1. CoRh2Pt6 [Fmmm]: r2SCAN+SOC MAE/V 1.22 MJ/m³, magnetic anisotropy energy (MAE) 1.0 meV per magnetic atom, magnetic anisotropy field H<sub>K</sub> 6.5 T, hardness parameter κ 2.64, upper limit of the energy product 44 kJ/m³, spin magnetization 0.47 T
2. GaSb<sub>3</sub>(PO<sub>4</sub>)<sub>6</sub> [R3]: DFT-r2SCAN per-atom electron population of the occupied Ga(4s) states 0.5, occupied Ga 4s band center relative to the valence band maximum -7.59 eV, per-atom electron population of the occupied Ga(4p) states 0.8, occupied Ga 4p band center relative to the valence band maximum -5.13 eV, per-atom electron population of the occupied Sb(5s) states 0.7, occupied Sb 5s band center relative to the valence band maximum -10.26 eV
3. La<sub>4</sub>GaBiO [Cmcm]: r2SCAN+rVV10 magnetisation μ<sub>0M</sub> 0.085 T, P(E<sub>F</sub>) 33 %
4. TbEr<sub>2</sub>YN<sub>4</sub> [P2/m]: DFT-r2SCAN hole effective mass along [010] 0.48 mₑ, m<sub>h</sub>* perpendicular to that direction 0.51 mₑ
5. Cu<sub>2</sub>MgF<sub>6</sub> [Pnnm]: DFT-r2SCAN stiffness matrix element C<sub>44</sub> 31.0 GPa, stiffness matrix element C<sub>55</sub> 31.6 GPa, stiffness matrix element C<sub>66</sub> 29.7 GPa
6. BaScGa<sub>2</sub> [P4/mmm]: DFT-r2SCAN unscreened free-carrier plasma energy ħω_p 4.51 eV, minimum Drude plasma frequency over polarization directions 3.10 eV, first (lowest) plasmon energy 11.53 eV, LSPR quality factor −ε′/ε″ (λ = 633 nm) 0.12, opaque-surface solar absorptance α<sub>sol</sub> 44 %, visible light transmittance of a 10 nm film 25 %
7. SrAuSb [P6<sub>3</sub>/mmc]: r2SCAN+rVV10 imaginary part of the interband dielectric function at 0.5 eV 12, imaginary part of the interband dielectric function at 0.75 eV 10, imaginary part of the interband dielectric function at 1 eV 7.3, imaginary part of the interband dielectric function at 1.25 eV 6.1, imaginary part of the interband dielectric function at 1.5 eV 5.7, imaginary part of the interband dielectric function at 2 eV 24
8. Sc4NiGe8 [Pmm2]: DFT-r2SCAN lightness (L*) 78, redness (a*) 1, CIE b* 0.00, C* 1